{"formula": "Al2Si2O7", "sg": "P21/c", "xc": "DFT (r2SCAN)", "CBM effective mass [m0]": 0.43}
{"formula": "Mg4MnSTe4", "sg": "I-4", "case": "(100) surface, 14.7 Å film", "xc": "hybrid DFT (HSE06)", "maximum site-projected spin moment [μB]": 4.538}
{"formula": "CoPtCu (100)", "sg": "I4mm, No. 107", "case": "4.0 Å thick film", "xc": "DFT (LDA)", "theoretical VBM–CBM gap [eV]": 0.00}
{"formula": "Ti2Fe2Co7Au", "sg": "P1, No. 1", "case": "middle impurity pair", "xc": "PET-OMat-S (machine-learned potential)", "defect–defect interaction energy (negative if attractive) [eV]": -0.320}
{"formula": "ordered Bi3Te3.5S0.5", "sg": "Cm, No. 8", "xc": "PET-OMat-S (machine-learned potential)", "remark": "doubtful: it includes the strain energy of another functional's geometry", "ΔE_mix vs. R-3m Bi3Te4 and R-3m Bi3S4 [meV per atom]": 13.51}
{"formula": "BeP2", "sg": "C2/c", "case": "Mg substituting for P (site 2 of 5), 1 in 32", "xc": "mBEEF", "remark": "doubtful: it includes the strain energy of another functional's geometry", "substitution energy E_sub [eV]": 2.71}
{"formula": "RbK2Bi", "sg": "P-6m2, No. 187", "case": "Sr(K) (next to 3 Bi and 6 K), 1/12 substitution", "xc": "DFT (r2SCAN)", "remark": "doubtful: the moment doesn't fit the electron count, so bands are partly filled on this k-mesh", "net spin magnetisation per cell [μB]": 0.750, "maximum site-projected spin moment [μB]": 0.094}
{"formula": "Cu2SO5", "sg": "C2/m, No. 12", "xc": "CAM-B3LYP", "remark": "doubtful", "theoretical max. energy gap near EF [eV]": 6.306}
{"formula": "Zn6Cd2SeTe7", "sg": "Pmm2", "xc": "DFT-PBEsol", "remark": "doubtful", "Im(ñ) at 589 nm": 0.356, "Im(ñ) at 193 nm": 2.420}
{"formula": "Ti3Ru2Au", "sg": "P4/mmm, No. 123", "xc": "PET-OMat-S (machine-learned potential)", "volume [Å³/atom]": 15.6}
{"formula": "Zr4MoIn3", "sg": "P4/mmm, No. 123", "case": "Mo(Zr)[0] (12-fold site), vs. pure elements, 32 atoms/cell", "xc": "hybrid DFT (HSE06)", "remark": "doubtful: it includes the strain energy of another functional's geometry", "formation energy [eV]": 2.24}
{"formula": "Fe2B", "sg": "I4/mcm", "experimental value": "a = 5.109, c = 4.25 Å (CuAl2 type)", "xc": "DFT-PBEsol", "a [Å]": 4.984, "cell length c [Å]": 4.156}
{"formula": "LiTl2TiCl6 (10-10)", "sg": "R-3, No. 148", "case": "6.0 Å thick film", "xc": "hybrid DFT (HSE06)", "net spin moment [μB per atom]": 0.10}
{"formula": "Ag7In3", "sg": "C2/m", "xc": "DFT (r2SCAN)", "B0 [GPa]": 87}
{"formula": "CsCaMnCl6", "sg": "C2, No. 5", "case": "O(Cl) (site 1 of 3), 1/18 substitution", "xc": "hybrid DFT (HSE06)", "theoretical HOMO-LUMO energy gap ΔEHL [eV]": 1.901, "net spin magnetisation per cell [μB]": 11, "maximum site-projected spin moment [μB]": 3.853}
{"formula": "Ni2CuAl (100)", "sg": "I4/mmm, No. 139", "case": "7.4 Å thick film", "xc": "DFT (r2SCAN)", "mean NN distance [Å]": 2.433, "distance between the top and bottom atomic planes of the slab [Å]": 5.645, "minimum distance between any two atoms [Å]": 2.402}